Simulation summary

When orthorhombic vanadium diselenide (space group Pnma) (same cell size and shape as HfSe<sub>2</sub>) is calculated with DFT-r2SCAN, the magnetic moment per atom is 0.7 μB per atom.
We ran MS2 on hexagonal AgYZn<sub>4</sub> (space group P6/mmm) and found that its enthalpy of formation is -0.3 eV/atom.
We ran optB86b-vdW on Nb4C3N (space group Fmm2) and found that its density of states within about 0.4 eV of the Fermi energy is 0.676 states/eV per atom.
We ran r2SCAN+rVV10 on rhombohedral CsScS<sub>2</sub> (space group R3m) and found that its calculated VBM–CBM gap is 2.1 eV.
We ran DFT-PBEsol on LiScSnPbO6 (space group R3) and found that its shear modulus (VRH average) is 60.45 GPa, its VRH-averaged elastic modulus E is 155.0 GPa, its stiffness matrix element C11 is 218.4 GPa, its stiffness matrix element C12 is 93.83 GPa, its stiffness matrix element C13 is 71.57 GPa and its stiffness matrix element C33 is 170.6 GPa.
When monoclinic Ca<sub>3</sub>La<sub>3</sub>AlGa<sub>2</sub>Si<sub>3</sub> (space group C2) is calculated with TASK, the density of states within about 0.4 eV of the Fermi energy is 0.360 states/eV per atom.
We ran rVV10 on monoclinic W<sub>4</sub>SeS<sub>3</sub>Te<sub>4</sub> (space group Cm) and found that its volume per atom is 24 Å^3/atom.
We ran DFT-HSE06 on cubic Cu<sub>7</sub>Si (space group Fm-3m) (ε_[110] = -0.5%, uniaxial) (remark: without LO-TO splitting) and found that its ω<sub>max</sub>(Γ) is 272 cm-1.